Simulation summary

an O vacancy with 2 La in place of 2 Hf beside it near the interface of amorphous HfO2 on amorphous In2O3, 5.4 Å into the amorphous HfO2 from interface 1 by r2SCAN (remark: one site in one model; shallow levels aren't counted) -> lowest-formation-energy charge state with the Fermi level at the valence band edge of amorphous In2O3 2 e, stable charge state at the CBM of amorphous In2O3 0.00 e